We ran TASK on interstitial O near the interface of SiO2 on 4H-SiC(11-20) (7.4 Å into the 4H-SiC from interface 2, bonded to 1 C + 1 Si at charge 0, bonded to 4 Si at charge -2) (remark: one site in one model; a metastable level in HSE06; the same calculation in HSE06 missed its lab check) and found that its ε(-1/-2) − E_VBM, 4H-SiC is 1.08 eV.